Calculated properties

KTaO3 (perovskite), single-domain (111) film, -2% epitaxial strain, R-3m phase, pseudocubic setting a ≤ b ≤ c, T = 0 K, fixed strain by r2SCAN+rVV10 with PBEsol's Born charges and ε∞ (remark: this method missed its lab check; the soft mode is very sensitive to the pseudopotentials) => isotropic average of the static dielectric tensor 110, out-of-plane ε(0) 139, static relative permittivity along the a axis 110, static permittivity ε_b 110, total (ionic + electronic) dielectric constant in the c direction 110
gas-phase dissociation W(CO)4(PMe3)⁺ → W(CO)3(PMe3) + CO⁺ by ωB97M-V//ωB97X-D3(BJ) (remark: not checked against measurements; far from the other functionals) => E_diss at 0 K 9.13 eV